Calculated properties

| Crystal | System | Method | Remark | ²³Na quadrupolar coupling constant C_Q [MHz] | net unpaired spin inside the atomic Voronoi polyhedron [electrons] |
|---|---|---|---|---|---|
| low quartz (SiO2) | sodium in an interstitial position next to a germanium-on-silicon substitution, charge 0, spin 1/2, about C1 symmetry, nucleus: Na with 6 O at 2.19 to 2.41 Å, part of the defect, 2.76 Å from the atom with the most spin | PBEsol on HSE06 geometries | this charge is never the stable one | -3.58 | 0.002 |